Computed values

1. Ba7Al4Si9 (space group Fmm2): r2SCAN number of electrons in occupied 5p states per Ba atom 6.0, occupied Ba 5p band center relative to the Fermi level -13.84 eV, number of electrons in occupied 3p states per Al atom 2.4, occupied Al 3p band center relative to the Fermi level -3.55 eV, number of electrons in occupied 3p states per Si atom 3.4, occupied Si 3p band center relative to the Fermi level -2.59 eV
2. ordered Rb3.5Na0.5BeO3 (space group P-1, no. 2): r2SCAN ΔE_hull 4 meV/atom, crystal binding energy relative to isolated atoms 3.60 eV/atom, calculated density 3.98 g/cm3